* clean (10-10) surface of InN, neutral P atom on N's site, cell cross-section 1.61 nm² parallel to the surface: rev-vdW-DF2//r2SCAN+rVV10 (remark: r2SCAN+rVV10 missed its lab check) ΔE_seg from layer 6 to the surface layer, negative when the atom prefers the surface layer -1.55 eV, total-energy difference E_2nd layer − E_6th layer -0.27 eV, segregation energy from the sixth atomic layer to the third atomic layer, negative if favourable -0.24 eV, segregation energy to the 4th atomic layer from the 6th (negative = energetically favored) -0.03 eV
* clean (10-10) surface of InN, neutral As atom on N's site, cell cross-section 1.61 nm² parallel to the surface: rev-vdW-DF2//r2SCAN+rVV10 (remark: r2SCAN+rVV10 missed its lab check) ΔE_seg from layer 6 to the surface layer, negative when the atom prefers the surface layer -2.16 eV, total-energy difference E_2nd layer − E_6th layer -0.50 eV, segregation energy from the sixth atomic layer to the third atomic layer, negative if favourable -0.36 eV, segregation energy to the 4th atomic layer from the 6th (negative = energetically favored) -0.06 eV
* clean GaAs(110), neutral Te atom on As's site, 1.35 nm² cell: r2SCAN+rVV10 (remark: this method missed its lab check; may include the trapping of the dopant's carrier) ΔE_seg from layer 6 to the surface layer, negative when the atom prefers the surface layer -1.11 eV, total-energy difference E_2nd layer − E_6th layer -0.42 eV, segregation energy from the sixth atomic layer to the third atomic layer, negative if favourable -0.36 eV, segregation energy to the 4th atomic layer from the 6th (negative = energetically favored) -0.20 eV
* clean InAs(110), neutral Si atom on As's site, 1.57 nm² cell: RPBE//r2SCAN+rVV10 (remark: r2SCAN+rVV10 missed its lab check) ΔE_seg from layer 6 to the surface layer, negative when the atom prefers the surface layer 0.22 eV, total-energy difference E_2nd layer − E_6th layer 0.02 eV, segregation energy from the sixth atomic layer to the third atomic layer, negative if favourable 0.05 eV, segregation energy to the 4th atomic layer from the 6th (negative = energetically favored) 0.00 eV